{"compound": "zinc-blende GaSb", "expt.": "band gap 0.73 eV (zinc blende, 300 K, direct)", "method": "LDA", "theoretical smallest direct gap [eV]": 0.147}
{"compound": "Ca1 O6 Pb1 Sr1 Ti1", "space_group": "I-4, no. 82", "system": "-2.25% (001) biaxial strain", "method": "r2SCAN", "theoretical smallest direct gap [eV]": 2.285}
{"compound": "Mg6 S1 Se1 Te4", "space_group": "P3, no. 143", "method": "TPSS", "theoretical smallest direct gap [eV]": 2.277}
{"compound": "InScN2", "space_group": "P-4m2", "system": "+1% biaxial strain in the (001) plane, other dimensions held", "method": "GW (G0W0 from PBE)", "theoretical smallest direct gap [eV]": 2.632}
{"compound": "rock-salt BaSe", "space_group": "Fm-3m", "expt.": "smallest direct gap 3.66 eV (NaCl type, single crystal, 2 K, direct gap at X point)", "method": "HSE06@PBE", "theoretical smallest direct gap [eV]": 3.068}
{"compound": "beta-GaS", "space_group": "P6₃/mmc, no. 194", "system": "-1% (0001) biaxial strain", "expt.": "unstrained GaS (hexagonal, P63/mmc): smallest direct gap 3.05 eV", "method": "PBE+D3(BJ)", "theoretical smallest direct gap [eV]": 1.832}
{"compound": "Fe2 O6 Pb1 Ti1", "space_group": "R3, no. 146", "system": "cell parameters taken from BaFe₂TiO₆", "method": "HSE06", "theoretical smallest direct gap [eV]": 2.642, "largest spin moment on one atom [μB]": 4.137}
{"compound": "F1 Ge2 N1", "space_group": "Pmn2₁, no. 31", "method": "GLLB-SC", "theoretical smallest direct gap [eV]": 1.462}
{"compound": "rutile SnO₂", "expt.": "band gap 3.5 eV (approximate)", "method": "r2SCAN", "theoretical smallest direct gap [eV]": 1.704}
{"compound": "As1 Mg3 P1", "space_group": "Pmm2, no. 25", "system": "(010) plane strained biaxially by +3%, remaining dimensions unchanged", "method": "HSEsol", "theoretical smallest direct gap [eV]": 1.797}
{"compound": "ordered In₀.₂₅Ga₀.₇₅Se₀.₇₅S₀.₂₅", "space_group": "P3m1, no. 156", "system": "+2% (0001) biaxial strain", "method": "HSE06@PBE", "theoretical smallest direct gap [eV]": 0.895}
{"compound": "bulk Janus 3R-MoSSe", "method": "r2SCAN+D3(BJ)", "theoretical smallest direct gap [eV]": 1.690}
{"compound": "In1 La2 O6 Sc1", "space_group": "R3, no. 146", "method": "r2SCAN", "theoretical smallest direct gap [eV]": 4.975}
{"compound": "O8 Si3 Zr1", "space_group": "P3m1, no. 156", "method": "LDA", "theoretical smallest direct gap [eV]": 4.607}
{"compound": "ordered Ge₀.₇₅Si₀.₂₅O₂", "space_group": "Cmmm, no. 65", "system": "+0.5% (001) biaxial strain", "method": "HSE06@PBE", "theoretical smallest direct gap [eV]": 4.221}
{"compound": "HfTiO4", "space_group": "C2/m", "system": "+1.5% biaxial strain in the (001) plane", "method": "PBEsol", "theoretical smallest direct gap [eV]": 3.318}
{"compound": "Ge2 O4 S2 Zr1", "space_group": "P1, no. 1", "method": "PBEsol", "theoretical smallest direct gap [eV]": 2.440}
{"compound": "Pb2ZrSnO6", "space_group": "Pmm2", "system": "+3.6% biaxial strain in the (010) plane, other dimensions held", "method": "GLLB-SC", "theoretical smallest direct gap [eV]": 3.631}
{"compound": "InGaSe2", "space_group": "P-6m2", "method": "HSE06", "theoretical smallest direct gap [eV]": 1.252}
{"compound": "ordered Hf₀.₅Zr₀.₂₅Ti₀.₂₅S₂", "space_group": "P2/m, no. 10", "system": "uniaxial strain ∥ [010]: +4.5%", "method": "HSE06", "theoretical smallest direct gap [eV]": 1.241}
{"compound": "O9 Pb3 Ti2 Zr1", "space_group": "P4mm, no. 99", "method": "PBE", "theoretical smallest direct gap [eV]": 2.066}
{"compound": "double perovskite LiBa2ReO6", "space_group": "Fm-3m", "method": "HSE06@PBE", "theoretical smallest direct gap [eV]": 3.651}
{"compound": "GeSi3", "space_group": "P2/m", "system": "+1% uniaxial strain along [100], other dimensions held", "method": "PBE", "theoretical smallest direct gap [eV]": 0.489}
{"compound": "O4 Si1 Zr1", "space_group": "P4/nbm, no. 125", "system": "+4.5% [100]/[001] shear strain", "method": "HSE06@PBE", "theoretical smallest direct gap [eV]": 5.533}